Simulation summary

We ran r²SCAN on Sc on Hf's site next to interstitial H in HfZrO4 in Pc (net spin 1 μB at charge +1 and 0 μB at charge 0, in a metastable form at charge +1) (remark: one charge would lose its carrier to a band; such energies were too low in their lab check) and found that its vertical emission energy if radiative (electron capture at charge +1) is 3.66 eV.
We ran DD-r²SCAN on Ag on Si's site in α-quartz SiO2 in P3221 (net spin 1 μB at charge 0 and 0 μB at charge -1) (remark: a lower electronic state was found; such values missed their lab check) and found that its vertical emission energy if radiative (electron capture at charge 0) is 4.26 eV, its vertical photoionization energy (electron release from charge -1) is 8.23 eV, its vertical emission energy if radiative (hole capture at charge -1) is 2.35 eV and its vertical photoionization energy (hole release from charge 0) is 6.32 eV.
We ran HSE06 on a substitutional Os impurity at the In site in c-In2O3 (on the In site with 6 O neighbours at a mean 2.18 Å, net spin 2 μB at charge +3 and 3 μB at charge +2, in a metastable form at charge +3) (remark: such energies were too low in their lab check) and found that its vertical emission energy if radiative (electron capture at charge +3) is 1.40 eV.
We ran r²SCAN on a H interstitial paired with a substitutional Ti impurity at the Hf site in monoclinic HfO2 (net spin 1 μB at charge -2 and 2 μB at charge -3) (remark: the pair isn't bound at some charges; one charge would lose its carrier to a band; the host also self-traps holes; such energies were too low in their lab check) and found that its vertical emission energy if radiative (hole capture at charge -3) is 3.82 eV.
We ran HISS on a H interstitial paired with a substitutional Ga impurity at the Si site in 4H-CSi (on the quasi-cubic site of Si, net spin 1 μB at charge -1 and 0 μB at charge -2) (remark: one charge is never the lowest (negative U); the pair isn't bound at some charges; such values missed their lab check) and found that its vertical emission energy if radiative (electron capture at charge -1) is 0.85 eV, its vertical photoionization energy (electron release from charge -2) is 2.55 eV, its vertical emission energy if radiative (hole capture at charge -2) is 1.13 eV and its vertical photoionization energy (hole release from charge -1) is 2.83 eV.
We ran HISS on an O-site vacancy paired with a substitutional La impurity at the Al site in alpha-Al2O3 (net spin 0 μB at charge +2 and 1 μB at charge +1, in a metastable form at charge +1) (remark: such values missed their lab check) and found that its vertical emission energy if radiative (electron capture at charge +2) is 2.91 eV, its vertical photoionization energy (electron release from charge +1) is 5.97 eV, its vertical emission energy if radiative (hole capture at charge +1) is 3.48 eV and its vertical photoionization energy (hole release from charge +2) is 6.53 eV.
When substitutional Se paired with substitutional In in diamond cubic Si in Fd-3m, no. 227 (net spin 0 μB at charge +1 and 1 μB at charge 0) is calculated with r²SCAN (remark: such energies were too low in their lab check), the vertical emission energy if radiative (electron capture at charge +1) is 0.12 eV, the vertical photoionization energy (electron release from charge 0) is 0.21 eV, the vertical emission energy if radiative (hole capture at charge 0) is 0.57 eV and the vertical photoionization energy (hole release from charge +1) is 0.65 eV.
We ran HISS on Ca on Ga's site next to a vacancy of Ga in beta-Ga2O3 in C2/m (on the Ga site with 4 O neighbours at a mean 1.84 Å and the Ga site with 6 O neighbours at a mean 2.00 Å, net spin 1 μB at charge -1 and 0 μB at charge -2) (remark: one charge is never the lowest (negative U); such values missed their lab check) and found that its vertical emission energy if radiative (electron capture at charge -1) is 0.44 eV and its vertical photoionization energy (electron release from charge -2) is 4.12 eV.